First-principles data

Within GGA-PBEsol, the band of the bend of OH bonded to Si and Zr (one mode per cell) at the reacting site after the step O-SiMe3* + ZrCl4 → O-ZrCl3* + SiMe3Cl (earlier: SiMe3(NMe2) binds at O-H and loses NMe2 as HNMe2) on hydroxylated α-cristobalite SiO$_{2}$(101) (single silanols, 4.9 OH/nm²) (1.6 nm² cell) (remark: not checked against measurements; the product may have lower forms; rough, from few k-points) is found to have an infrared intensity (per cell, summed over both in-plane directions) of 120 km/mol.